Calculated properties

Ca$_5$In$_2$N$_4$ [Cmce] by DFT-r2SCAN -> In–N nearest-neighbor distance 2.15 Å, Ca–N nearest-neighbor distance 2.36 Å
LiBaPO$_4$ [P31c], at T = 300 K by DFT-r2SCAN -> four-phonon share of heat-carrying phonon scattering in per cent 17, off-diagonal contribution to lattice thermal conductivity in percent 38
Ce$_5$Nb$_2$O$_{12}$ [C2/m] by r2SCAN+U -> average atomic basin volume of cerium from Bader analysis 18.2 Å^3, average atomic basin volume of niobium from Bader analysis 9.7 Å^3, average atomic basin volume of oxygen from Bader analysis 14.8 Å^3
amorphous Hf$_2$Si$_2$N$_2$O$_5$, Ru incorporated on the Hf site, site-to-site average by DFT-HSE06 (remark: this method missed its lab check in oxides; a learned potential made the glass; only 1 of 6 sites gave a value) -> vertical trap level above the valence band edge for q = +2 → +1 1.26 eV, vertical charge transition level below the CBM, charge +2 to +1 3.04 eV
Ca$_{11}$(CN$_2$)$_2$N$_6$ [P4$_2$/mnm], at T = 300 K by DFT-r2SCAN -> median phonon lifetime (heat-carrying modes) 1.4 ps
PbB$_4$O$_7$ [Pmn2$_1$], C incorporated on the O sublattice, Wyckoff position 4b at (0.22, 0.87, 0.32), most favourable chemical potential limit for the defect by r2SCAN with HSE06 band edges (remark: further charges may be stable) -> formation energy (charge +4, Fermi level at VBM) -2.14 eV, formation energy (charge +3, Fermi level at VBM) 0.11 eV
monoclinic Ga$_2$O$_3$, Sn–vacancy complex (Sn$_{Ga}$–Va$_{O}$) by DFT-HSE06 (remark: Sn_Ga–v_O(+3) is lower with its parts further apart) -> binding energy (positive = bound) for Fermi level at the host's own trapped hole's level -1.22 eV
Ti$_5$CrIr$_4$ [P4/mmm] by r2SCAN + SOC -> magnetocrystalline anisotropy constant 0.076 MJ/m³, MCA energy 0.070 meV per magnetic atom
CrPaOsO$_6$ [P-31c], 189Os Mössbauer spectroscopy by DFT-r2SCAN -> Os quadrupole interaction eQV_zz 20.48 mm/s, principal component of the electric field gradient at the osmium site 28.8 ×10²¹ V/m², EFG asymmetry parameter η at the Os site 0.67
Tl2MnSiS4 [P-1] by r2SCAN+rVV10 -> net magnetic moment μ 0.00 μ_B/atom
karrooite (MgTi2O5) [Cmcm], on the r2SCAN structure by G0W0@PBE -> theoretical lowest direct bandgap 4.76 eV [experimental value: band gap = 3.6 eV (298 K)]
CoPd$_3$Pt$_4$ [I4/mmm] by DFT-r2SCAN -> Co 3d orbital occupancy per atom 7.5, occupied Co 3d band center relative to the Fermi level -2.82 eV, Pd 4d orbital occupancy per atom 9.2, occupied Pd 4d band center relative to the Fermi level -2.96 eV, Pt 5d orbital occupancy per atom 9.0, occupied Pt 5d band center relative to the Fermi level -3.24 eV
CaPtAl3 [Pnma] by DFT-r2SCAN -> principal component of the electric field gradient at the platinum site -6.75 ×10²¹ V/m², EFG asymmetry parameter η at the Pt site 0.87
DyVO$_3$ [P2$_1$/c] by r2SCAN+U (remark: 4f levels left out; 4f moments left out) -> rate of change of the band gap with pressure -4.8 meV/GPa, theoretical ∂E$_g$/∂(ln V) 0.98 eV, theoretical logarithmic volume derivative of the minimum direct bandgap 0.76 eV, normalized volume derivative of the magnetic moment, (V/M)(dM/dV) 0.27, bulk modulus 202 GPa
PtAuZn$_4$ [C2/m] by DFT-r2SCAN -> principal component of the electric field gradient at the platinum site 8.73 ×10²¹ V/m², EFG asymmetry parameter η at the Pt site 0.10, principal component of the electric field gradient at the gold site 11.0 ×10²¹ V/m², EFG asymmetry parameter η at the Au site 0.64, modulus of the gold nuclear quadrupole coupling e²Qq/h 145 MHz, highest nuclear quadrupole resonance frequency of gold 77.3 MHz
Sr$_6$TiO$_8$ [Fm-3m], hole carriers by HSE06 + SOC -> Seebeck coefficient α for a doping density of 1e+18/cm³ at 900 K 855 μV/K, Seebeck coefficient α for a doping density of 1e+19/cm³ at 900 K 656 μV/K, Seebeck coefficient α for a doping density of 1e+20/cm³ at 900 K 458 μV/K, Seebeck coefficient α for a doping density of 1e+21/cm³ at 900 K 260 μV/K